First-principles data

compound; space group; functional; result
Pt3Al; P4/mbm; DFT (r2SCAN); volume per atom 14.8 Å^3/atom
orthorhombic LiNd4AuO8; Cmmm; r2SCAN shifted to the HSE06 gap; "static refractive index n(0) 2.08; ε_inf 4.31; n(589 nm) 2.12; long-wavelength Δn 0.164; birefringence at 589 nm 0.185; Abbe number (νd) 33"
trigonal TlHoCoCl6; P312; r2SCAN+U+rVV10; "shortest Co–Cl bond length 2.46 Å; shortest Ho–Cl bond length 2.62 Å; shortest Tl–Cl bond length 3.15 Å"
orthorhombic LaSnSb; Cmcm; r2SCAN+rVV10; density of states at the Fermi level with spin-orbit coupling 0.44 per eV per atom